| Compound | Case | Method | Remark | Result |
|---|---|---|---|---|
| an O vacancy with added N near the interface of amorphous Al2O3 on amorphous InGaZnO4 | 1.2 Å into the amorphous Al2O3 from interface 1 | HISS | one site in one model; includes a wider rearrangement of the stack; a lower state of another sort isn't counted; a lower structure may be missing; the passivant doesn't stay bonded at the defect; an unsure charge correction; not checked against measurements | binding energy (positive if bound) relative to a free N atom (Fermi level at the VBM of amorphous InGaZnO4) 6.46 eV |
| near-interface O vacancy with incorporated N in the Si4O5N2/Si(001) stack | depth in a-Si4O5N2 = 0.3 Å, relative to interface 1 | HSE06 | one site in one model; not checked against measurements | binding energy (positive if bound) relative to a free N atom (charge 0 before and after) 4.85 eV; binding energy (positive if bound) relative to a free N atom (Fermi level at the VBM of Si) 4.86 eV; binding energy (positive if bound) relative to a free N atom (Fermi level at mid-gap of Si) 5.25 eV; binding energy (positive if bound) relative to a free N atom (Fermi level at the CBM of Si) 5.81 eV |
| near-interface V_O–N defect in the m-HfO2(001)/a-SiO2 stack | defect depth 1.5 Å from interface 1, host m-HfO2 | r2SCAN | one site in one model; not checked against measurements | binding energy (positive if bound) relative to a free N atom (charge 0 before and after) 6.66 eV; binding energy (positive if bound) relative to a free N atom (charge -1 before and after) 9.83 eV; binding energy (positive if bound) relative to a free N atom (Fermi level at the CBM of monoclinic HfO2) 9.80 eV |